First-principles data

At the r²SCAN level, Br1 Fr4 I5 K2 in C2/m shows a mean I–neighbor distance (6 nearest neighbors) of 3.799 Å and a mean Br–neighbor distance (6 nearest neighbors) of 3.768 Å.